[HSE06-D3(BJ)//r2SCAN+rVV10] α-cristobalite SiO2(101) slab terminated with Cl at an areal density of 4.9 nm⁻², etch step (*O)3SiCl + HCl(g) + H2O(g) → (*O)2SiCl2 + *OH + H2O(g) (HCl breaking the Si-O back bond, with H2O as the proton's relay), periodic slab with a lateral area of 1.63 nm² (remark: r2SCAN+rVV10 missed its lab check on barriers; a better way to the gas may need less): overall barrier (largest rise from any state to a later one, desorption included) = 1.86 eV
[r2SCAN+rVV10 on rescaled rev-vdW-DF2 geometries] inward diffusion of B at the Al-terminated γ-TiAl(110) surface, indices of the four-atom cell, 1.5 B atoms/nm², from its most stable site up to 2.15 Å deep to that 2.15 to 5 Å deep (remark: not checked against measurements; the slab may have a lower magnetic state; a whole plane shifted sideways, so it may depend on the slab's size): overall barrier (without zero-point energy) = 2.38 eV
[rev-vdW-DF2] inward diffusion of F at the Si-terminated tetragonal WSi2(112) surface, the most weakly bound atom of an adsorbed layer of 4.8 F atoms/nm² (4 per cell), with the others left on the surface, from its most stable site up to 2.15 Å deep to that 2.15 to 4.3 Å deep (remark: not checked against measurements; a host atom moved far off its site): overall barrier (without zero-point energy) = 2.93 eV, zero-point correction to the barrier = -0.01 eV, rate prefactor (300 °C) = 5.8e+12 s⁻¹
[RPBE on rescaled rev-vdW-DF2 geometries] inward migration of boron at the stepped (211) surface of iridium, from the most stable adsorbed state of B to its most stable absorbed state at depth ≤ 2.15 Å, at 1.4 atoms/nm² (remark: not checked against measurements; the saddle leads to a state with a displaced host atom): overall barrier (without zero-point energy) = 1.63 eV
[RPBE//r2SCAN+rVV10] α-phase Al2O3(0001) surface after hydroxylation, with an areal density of bridging OH of 15.3 nm⁻², reaction O-H* + TaCl5 → O-TaCl4* + HCl (first ligand exchange), 1.37 nm² slab cell (remark: r2SCAN+rVV10 missed its lab check on barriers; a lower path may exist; the path ends above the lowest product, and the step's own rise may be far lower): overall barrier (largest rise from any state to a later one, desorption included) = 0.60 eV
[HSE06-D3(BJ)//r2SCAN+rVV10] pristine rutile GeO2(110), etch step *Ge + *OH + HCl(g) → *Ge-Cl + H2O(g) (HCl turning OH into H2O; once the site has reacted with 1 HCl), periodic slab with a lateral area of 1.07 nm² (remark: not checked against measurements; a better way to the gas may need less; sensitive to the slab's thickness): overall barrier (largest rise from any state to a later one, desorption included) = 2.07 eV
[RPBE on rescaled rev-vdW-DF2 geometries] upward diffusion of subsurface chlorine at the Si/Ti-terminated (0001) facet of Ti5Si3, θ_Cl = 2.1 nm⁻², IS: lowest subsurface minimum at depth ≤ 2.15 Å, FS: lowest on-surface minimum (remark: not checked against measurements; run without spin, though it may be magnetic): overall barrier (without zero-point energy) = 1.48 eV
[RPBE on rescaled rev-vdW-DF2 geometries] inward diffusion of H at the N-terminated ε-TaN(10-11) surface, from the most stable adsorbed state of H to its most stable absorbed state at depth ≤ 2.15 Å, at 1.2 atoms/nm² (remark: not checked against measurements): overall barrier (without zero-point energy) = 1.37 eV